First-principles data

In₂La₅Th [P4/mmm]
functional: r2SCAN
cell volume per atom: 32.2 A^3/atom

AlCaLi₆Si [P3m1]
functional: r2SCAN
cell volume per atom: 17.6 A^3/atom

Ni3Sn-type InTi₃
functional: r2SCAN
cell volume per atom: 18.0 A^3/atom

Ba₂GaGe₃ [P-6m2]
functional: r2SCAN
cell volume per atom: 28.0 A^3/atom

Bi₄Pd₄Zr₃ [Amm2]
functional: r2SCAN+rVV10
cell volume per atom: 24.0 A^3/atom

Pb₃Sb₂Te₆ [R-3m]
functional: r2SCAN+rVV10
cell volume per atom: 33.5 A^3/atom

Ga₃₇Rh₅Zn₂ [P422]
functional: r2SCAN
cell volume per atom: 17.4 A^3/atom

Cl₃HgInTe [P2₁/m]
functional: optB86b-vdW
cell volume per atom: 28.6 A^3/atom